Calculated properties

ordered InBr₀.₅Cl₀.₅ (Pmmm), (3,3) superlattice by GGA-PBEsol => theoretical density 4.397 g/cm³, mean distance to the closest neighbouring atom 3.156 Å, cell parameter a 4.502 Å, b-axis length 6.414 Å, unit-cell parameter c 13.53 Å, average distance d_avg from Br to the 6 nearest atoms 3.231 Å
ordered Mg₀.₅Cd₀.₅Te (P4/mmm), (1,1) superlattice by r²SCAN => theoretical density 5.946 g/cm³, mean distance to the closest neighbouring atom 3.013 Å, cell parameter a 4.261 Å, unit-cell parameter c 6.030 Å, average distance d_avg from Cd to the 6 nearest atoms 3.013 Å, average distance d_avg from Mg to the 6 nearest atoms 3.013 Å
InSn (P6̄m2), (1,1) superlattice by r²SCAN => theoretical density 7.261 g/cm³, average distance d_avg from In to the 12 nearest atoms 3.356 Å, average distance d_avg from Sn to the 12 nearest atoms 3.356 Å
IrPtAl₂ (R3̄m), (2,2) superlattice by r²SCAN => theoretical density 13.12 g/cm³, mean distance to the closest neighbouring atom 2.587 Å, cell parameter a 4.279 Å, unit-cell parameter c 21.14 Å, average distance d_avg from Ir to the 8 nearest atoms 2.622 Å, average distance d_avg from Pt to the 8 nearest atoms 2.634 Å
ZrTiSiGe (Pmmm), 1 + 1 superlattice by GGA-PBEsol => theoretical density 6.036 g/cm³, mean distance to the closest neighbouring atom 2.701 Å, cell parameter a 3.790 Å, b-axis length 3.849 Å, unit-cell parameter c 4.521 Å, average distance d_avg from Ge to the 12 nearest atoms 2.873 Å
PbSnTeSe (Pc), (2,2) superlattice by HSE => theoretical density 6.841 g/cm³, mean distance to the closest neighbouring atom 2.916 Å, cell parameter a 8.363 Å, b-axis length 8.648 Å, unit-cell parameter c 7.484 Å, conventional-cell β 107.2 degrees
ordered IrSn₀.₅Ge₀.₅ (P6̄m2), (3,3) superlattice by r²SCAN => theoretical density 13.36 g/cm³, mean distance to the closest neighbouring atom 2.614 Å, cell parameter a 3.838 Å, unit-cell parameter c 16.82 Å, average distance d_avg from Sn to the 6 nearest atoms 2.658 Å, average distance d_avg from Ge to the 6 nearest atoms 2.588 Å
RbTlF₂ (Pmmn), (2,2) superlattice by r2SCAN+rVV10 => theoretical density 6.123 g/cm³, mean distance to the closest neighbouring atom 2.565 Å, cell parameter a 3.742 Å, b-axis length 3.910 Å, unit-cell parameter c 12.15 Å, average distance d_avg from Tl to the 5 nearest atoms 2.699 Å
Ni₂GaSnAl (P2/c), (2,2) superlattice by r²SCAN => theoretical density 7.391 g/cm³, mean distance to the closest neighbouring atom 2.464 Å, cell parameter a 4.999 Å, b-axis length 8.346 Å, unit-cell parameter c 7.168 Å, conventional-cell β 90.60 degrees
CVMo (P3m1), (3,3) superlattice by r²SCAN => theoretical density 7.523 g/cm³, mean distance to the closest neighbouring atom 2.063 Å, cell parameter a 2.974 Å, unit-cell parameter c 13.74 Å, average distance d_avg from V to the 3 nearest atoms 2.033 Å, average distance d_avg from Mo to the 3 nearest atoms 2.108 Å
Hf₂Zr₂C (P4mm), (2,2) superlattice by r²SCAN => theoretical density 9.479 g/cm³, mean distance to the closest neighbouring atom 2.473 Å, cell parameter a 4.586 Å, unit-cell parameter c 9.186 Å, average distance d_avg from Zr to the 2 nearest atoms 2.538 Å, average distance d_avg from Hf to the 2 nearest atoms 2.515 Å
Mo4Co2CuNi (Pmm2), 1 + 1 superlattice by r²SCAN => theoretical density 10.03 g/cm³, mean distance to the closest neighbouring atom 2.584 Å, cell parameter a 2.620 Å, b-axis length 4.255 Å, unit-cell parameter c 9.263 Å, average distance d_avg from Ni to the 12 nearest atoms 2.614 Å
AgInSeS (P3m1), (3,3) superlattice by GGA-PBEsol => theoretical density 6.796 g/cm³, mean distance to the closest neighbouring atom 2.716 Å, cell parameter a 3.846 Å, unit-cell parameter c 19.10 Å, average distance d_avg from Se to the 6 nearest atoms 2.773 Å, average distance d_avg from S to the 6 nearest atoms 2.692 Å
Ba₂TaNbO₆ (Pmma), (2,2) superlattice by r²SCAN => theoretical density 7.764 g/cm³, mean distance to the closest neighbouring atom 2.198 Å, cell parameter a 5.795 Å, b-axis length 4.105 Å, unit-cell parameter c 11.59 Å, average distance d_avg from Nb to the 6 nearest atoms 2.063 Å
Ir₂GaGe (P2₁/c), (2,2) superlattice by r²SCAN => theoretical density 14.55 g/cm³, mean distance to the closest neighbouring atom 2.503 Å, cell parameter a 6.107 Å, b-axis length 6.676 Å, unit-cell parameter c 5.899 Å, conventional-cell β 90.02 degrees
W₂Pd₄CdAu (R3̄m), (1,1) superlattice by r²SCAN => theoretical density 14.42 g/cm³, mean distance to the closest neighbouring atom 2.755 Å, cell parameter a 2.825 Å, unit-cell parameter c 55.15 Å, average distance d_avg from Au to the 12 nearest atoms 2.865 Å, average distance d_avg from Cd to the 12 nearest atoms 2.857 Å
Y₂Ni₂Cu₂ZnCd (Pm), (1,1) superlattice by r²SCAN => theoretical density 7.058 g/cm³, mean distance to the closest neighbouring atom 2.538 Å, cell parameter a 5.059 Å, b-axis length 4.268 Å, unit-cell parameter c 6.681 Å, conventional-cell β 101.9 degrees
alpha-cristobalite GeO₂ (P4₁2₁2) by HSE => theoretical density 3.705 g/cm³, mean distance to the closest neighbouring atom 1.735 Å, cell parameter a 5.094 Å, unit-cell parameter c 7.226 Å, average distance d_avg from Ge to the 4 nearest atoms 1.737 Å; vs experiment: a = 4.99, c = 7.06 Å (α-cristobalite type); GeO2 (phase not stated): density = 4.25 g/cm³
HfZrNi2Au2Al2 (P3m1), 1 + 1 superlattice by r²SCAN => theoretical density 10.62 g/cm³, mean distance to the closest neighbouring atom 2.550 Å, cell parameter a 4.246 Å, unit-cell parameter c 8.366 Å, mean Zr NN distance 2.542 Å, mean Hf NN distance 2.511 Å
Re2AlGaSi2 (P4mm), 1 + 1 superlattice by r²SCAN => theoretical density 10.74 g/cm³, mean distance to the closest neighbouring atom 2.568 Å, cell parameter a 3.182 Å, unit-cell parameter c 8.022 Å, average distance d_avg from Ga to the 14 nearest atoms 2.825 Å, average distance d_avg from Al to the 14 nearest atoms 2.821 Å
Sr₂Y₂O₄IBr (P4mm), (2,2) superlattice by HSE => theoretical density 4.677 g/cm³, mean distance to the closest neighbouring atom 2.518 Å, cell parameter a 4.073 Å, unit-cell parameter c 26.70 Å, average distance d_avg from I to the 22 nearest atoms 3.947 Å, average distance d_avg from Br to the 22 nearest atoms 3.857 Å
Ta₂NiRh (Pmm2), (1,1) superlattice by r²SCAN => theoretical density 14.49 g/cm³, mean distance to the closest neighbouring atom 2.681 Å, cell parameter a 2.784 Å, b-axis length 4.529 Å, unit-cell parameter c 4.756 Å, average distance d_avg from Rh to the 12 nearest atoms 2.765 Å
LaCePt₈ (P4/nmm), (2,2) superlattice by r²SCAN => theoretical density 16.19 g/cm³, mean distance to the closest neighbouring atom 2.655 Å, cell parameter a 6.433 Å, unit-cell parameter c 9.119 Å, average distance d_avg from La to the 8 nearest atoms 3.042 Å, average distance d_avg from Ce to the 8 nearest atoms 2.932 Å
YScC₃N₆ (P2₁/m), (2,2) superlattice by r²SCAN => theoretical density 3.227 g/cm³, mean distance to the closest neighbouring atom 1.412 Å, cell parameter a 5.148 Å, b-axis length 3.663 Å, unit-cell parameter c 13.92 Å, conventional-cell β 95.56 degrees
Co2HfSiGe (P4/mmm), 2 + 2 superlattice by r²SCAN => theoretical density 9.705 g/cm³, mean distance to the closest neighbouring atom 2.364 Å, cell parameter a 3.734 Å, unit-cell parameter c 9.747 Å, average distance d_avg from Si to the 5 nearest atoms 2.234 Å, average distance d_avg from Ge to the 5 nearest atoms 2.311 Å
Rh₅Pb (Cmmm) by r²SCAN => theoretical density 13.17 g/cm³, mean distance to the closest neighbouring atom 2.695 Å, cell parameter a 3.913 Å, b-axis length 11.84 Å, unit-cell parameter c 3.928 Å, average distance d_avg from Pb to the 12 nearest atoms 2.818 Å
Mo₂RhCo (Pmmn) by r²SCAN => theoretical density 10.76 g/cm³, mean distance to the closest neighbouring atom 2.644 Å, cell parameter a 4.333 Å, b-axis length 5.342 Å, unit-cell parameter c 4.717 Å, average distance d_avg from Co to the 12 nearest atoms 2.678 Å
CoSi (Pmmn) by GGA-PBEsol => theoretical density 6.644 g/cm³, mean distance to the closest neighbouring atom 2.322 Å, cell parameter a 2.704 Å, b-axis length 3.392 Å, unit-cell parameter c 4.742 Å, average distance d_avg from Co to the 10 nearest atoms 2.473 Å; vs experiment: CoSi (B20, P213): density = 6.5 g/cm³
CrCoGa (I4mm) by GGA-PBEsol => theoretical density 8.690 g/cm³, mean distance to the closest neighbouring atom 2.428 Å, cell parameter a 2.611 Å, unit-cell parameter c 10.13 Å, average distance d_avg from Ga to the 12 nearest atoms 2.578 Å
Y2Co3Ru3Ni4 (P6/mmm), 1 + 1 superlattice by GGA-PBEsol => theoretical density 8.747 g/cm³, mean distance to the closest neighbouring atom 2.489 Å, cell parameter a 4.941 Å, unit-cell parameter c 8.013 Å, average distance d_avg from Ru to the 8 nearest atoms 2.499 Å, average distance d_avg from Co to the 8 nearest atoms 2.432 Å
AgAuCu2Co2Sn2 (Pmmm), 1 + 1 superlattice by r²SCAN => theoretical density 11.06 g/cm³, mean distance to the closest neighbouring atom 2.653 Å, cell parameter a 3.924 Å, b-axis length 4.209 Å, unit-cell parameter c 7.156 Å, average distance d_avg from Ag to the 12 nearest atoms 2.766 Å
Pd₂Pt₂CoNi (P4mm), (1,1) superlattice by GGA-PBEsol => theoretical density 14.81 g/cm³, mean distance to the closest neighbouring atom 2.587 Å, cell parameter a 2.698 Å, unit-cell parameter c 22.19 Å, average distance d_avg from Pt to the 12 nearest atoms 2.698 Å, average distance d_avg from Pd to the 12 nearest atoms 2.695 Å